First-principles data

neutral K atom interacting with a neutral Sc atom in vacuum, lowest-energy state found, with respect to the isolated atoms by scalar-relativistic r²SCAN (remark: not checked against measurements) → E_int at R = 0.5 Å 876.6 eV, E_int at R = 0.6 Å 529.9 eV, E_int at R = 0.7 Å 331.6 eV, E_int at R = 0.8 Å 204.3 eV, E_int at R = 0.9 Å 129.2 eV, E_int at R = 1 Å 87.70 eV
neutral Te atom interacting with a neutral Tl atom in vacuum, lowest-energy state found, with respect to the isolated atoms by scalar-relativistic LDA (remark: not checked against measurements) → E_int at R = 0.9 Å 566.6 eV, E_int at R = 1 Å 358.3 eV, E_int at R = 1.1 Å 227.7 eV